DFT results

compound	symmetry	functional	result
MnFe2Ni3	C2/m	MACE-MPA-0 (machine-learned potential)	G_H 81.13 GPa; Young's modulus (Voigt–Reuss–Hill average) 206.4 GPa; VRH Poisson's ratio 0.272; v_L (polycrystal) 5.592 km s⁻¹; polycrystalline transverse sound velocity 3.128 km s⁻¹; Θ_D (elastic) 460.1 K
SnSi3	P-4m2	GFN1-xTB (tight binding)	G_H 32.85 GPa; Young's modulus (Voigt–Reuss–Hill average) 86.72 GPa; stiffness matrix element C11 128.4 GPa; stiffness matrix element C12 45.22 GPa; stiffness matrix element C13 64.79 GPa; stiffness matrix element C33 116.8 GPa
Ti7Cu3Al4	P4mm	EAM (force field)	G_H 26.90 GPa; Young's modulus (Voigt–Reuss–Hill average) 72.81 GPa; stiffness matrix element C11 123.3 GPa; stiffness matrix element C12 51.06 GPa; stiffness matrix element C13 75.86 GPa; stiffness matrix element C33 92.56 GPa
Pb3SnS2Se2	Pmmm	PET-OMAD-S (machine-learned potential)	G_H 24.09 GPa; Young's modulus (Voigt–Reuss–Hill average) 62.64 GPa; VRH Poisson's ratio 0.300; v_L (polycrystal) 3.352 km s⁻¹; polycrystalline transverse sound velocity 1.791 km s⁻¹; Θ_D (elastic) 199.5 K